DFT results

compound	symmetry	case	theory	remark	result
AlIn₃As₄	P-43m	I substitutional on As, ordered alloy	HSE06 + a hydrogenic model with r2SCAN's band mass	spin-orbit coupling matters here, and is left out	transition level above valence band (+2/+1) 1.02 eV; transition level below conduction band (+2/+1) 0.02 eV; transition level above valence band (+1/0) 1.04 eV; transition level below conduction band (+1/0) 0.00 eV
sinoite (disilicon dinitride oxide)	-	B substitutional on Si, M_tot = 2 μ_B at q = +1, M_tot = 1 μ_B at q = 0	HISS	this method missed its lab check	transition level above valence band (+1/0) 0.71 eV; transition level below conduction band (+1/0) 6.72 eV